Calculated properties

Ga₃IrMg₃Ge₂ (P6̄2m), recoil-free γ-ray resonance absorption by iridium-193
functional: r2SCAN meta-GGA
quadrupolar splitting for Ir: 1.91 mm/s
principal component of the electric field gradient at the iridium site: 12.4 ×10²¹ V/m²
EFG asymmetry parameter η at the Ir site: 0.00